First-principles data

cubic KLaPbNbO₆ (F4̄3m, no. 216), at 2.5 GPa | DFT (PBEsol) (remark: doubtful: the average over energy may be far from the value at the Fermi level itself, and can even change the other way) | density of states within about 0.2 eV of the Fermi level: 0.297 states/eV per atom